{"compound": "KLaS2 (potassium lanthanum sulfide)", "space_group": "R-3m", "method": "r2SCAN", "total magnetic moment per atom [Bohr magnetons per atom]": 0.00}
{"compound": "cadmium tin diphosphide chalcopyrite", "method": "r2SCAN+rVV10", "cell volume per atom [Å^3/atom]": 25.2}
{"compound": "Ga2Zn2Lu", "space_group": "I4/mmm", "system": "without spin polarization", "method": "r2SCAN", "mass per unit volume [g/cm³]": 8.52, "atomization energy per atom [eV/atom]": 2.97, "electronic DOS g(E_F) [per eV per atom]": 0.154}
{"compound": "TlLiGe", "space_group": "F-43m", "method": "r2SCAN", "formation energy per atom [eV/atom]": -0.11}
{"compound": "Hf2Zr3Sb3Se", "space_group": "P63/mcm", "method": "r2SCAN", "mass per unit volume [g/cm³]": 9.34, "decomposition energy ΔE_d (compound minus competing phases) [meV atom⁻¹]": 44, "atomization energy per atom [eV/atom]": 5.29, "electronic DOS g(E_F) [per eV per atom]": 0.56}
{"compound": "BeLiBN2", "space_group": "Pc", "method": "r2SCAN", "calculated energy band gap [eV]": 3.67}
{"compound": "KRbGe2I6", "space_group": "R3", "method": "r2SCAN", "cell volume per atom [Å^3/atom]": 44.2}
{"compound": "PtPdNb", "space_group": "Imm2", "method": "r2SCAN", "cell volume per atom [Å^3/atom]": 15.7}
{"compound": "Te2O5 (tellurium pentoxide)", "space_group": "P21", "experiment": "density = 5.69 g/cm³", "method": "r2SCAN", "mass per unit volume [g/cm³]": 5.58, "decomposition energy ΔE_d (compound minus competing phases) [meV atom⁻¹]": -7, "atomization energy per atom [eV/atom]": 3.68}
{"compound": "In3TlBr4", "space_group": "Pmmn", "method": "DD-RSH-CAM with spin-orbit coupling", "calculated energy band gap [eV]": 1.85}
{"compound": "ThAsS", "space_group": "P4/nmm", "method": "PBEsol", "e-ph-limited resistivity at 300 K, minimised over current direction [μΩ·cm]": 12.68, "ratio of the largest to the smallest principal resistivity": 8.71, "Ziman resistivity ρ_e-ph at T = 77 K [μΩ·cm]": 3.22, "phonon-limited (1/ρ)(dρ/dT) at T = 300 K [% per K]": 0.35, "electron mean free time in the Drude model at 300 K [fs]": 9.5, "plasma frequency (PBEsol) [eV]": 5.36}
{"compound": "InLiCs2Cl6", "space_group": "Fm-3m", "method": "LDA", "inverse absorption coefficient α⁻¹ at 30.4 nm from time-dependent density functional theory [nm]": 84.3, "inverse absorption coefficient α⁻¹ at 58.4 nm from time-dependent density functional theory [nm]": 10.6, "reflectivity at 30.4 nm (TDDFT) [%]": 0.33, "reflectivity at 58.4 nm (TDDFT) [%]": 12.3, "1/e absorption depth at 30.4 nm normalised to that at 58.4 nm": 8.0}